Calculations on a (111)-oriented surface of InTi3 in Pm-3m (7.1 Å thick) with HSE03 yield a work function φ of 4.3 eV.